HSE06 run on monoclinic Rb3H2(OH) (P2/m, no. 10) finished: calculated minimum direct band gap = 4.52 eV
r2SCAN run on trigonal NaAg2HS2 (P3m1, no. 156) finished: calculated minimum direct band gap = 0.69 eV
HSE06 run on Mg2TiO4 (P4122) finished: calculated minimum direct band gap = 5.24 eV
HSE06 run on NdBiO4 (C2/c) (remark: 4f levels left out) finished: calculated minimum direct band gap = 2.38 eV
HSE06 run on rhombohedral KSnBr3 (R-3, no. 148) finished: calculated minimum direct band gap = 3.83 eV
HSE06 run on rhombohedral Ge2TeI2 (R-3m, no. 166) finished: calculated minimum direct band gap = 1.66 eV
HSE06 run on Pb2Fe(CN)6 (P-3) finished: calculated minimum direct band gap = 4.76 eV
HSE06 run on tetragonal Rb2LiCuTe2 (P-4m2, no. 115) finished: calculated minimum direct band gap = 2.09 eV